Computed values

Calculations on Pd in an interstitial position (Pd_i) in polar orthorhombic hafnium(IV) oxide [Pca21] with DD-RSH-CAM yield a minimum Pd–O interatomic distance in charge state -4 of 2.12 Å.
Calculations on Pd incorporated on the Zr sublattice (Pd_Zr) in polar orthorhombic zirconium(IV) oxide with r²SCAN (remark: this charge state isn't settled) yield a minimum Pd–O interatomic distance in charge state -2 of 2.01 Å and a distance of the Pd atom from the lattice site, charge -2 of 0.32 Å.
Calculations on Pd incorporated on the Zn sublattice (Pd_Zn) in wurtzite zinc monoxide with DD-RSH-CAM yield a minimum Pd–O interatomic distance in charge state +1 of 2.03 Å, a distance of the Pd atom from the lattice site, charge +1 of 0.02 Å, a minimum Pd–O interatomic distance in charge state 0 of 2.11 Å, a distance of the Pd atom from the lattice site, charge 0 of 0.15 Å, a minimum Pd–O interatomic distance in charge state -1 of 2.10 Å and a distance of the Pd atom from the lattice site, charge -1 of 0.57 Å.
Calculations on Pd in an interstitial position (Pd_i) in anatase titanium(IV) oxide with DD-RSH-CAM yield a minimum Pd–O interatomic distance in charge state +4 of 1.93 Å, a minimum Pd–O interatomic distance in charge state +2 of 1.98 Å, a minimum Pd–O interatomic distance in charge state +1 of 2.12 Å and a minimum Pd–O interatomic distance in charge state 0 of 2.11 Å.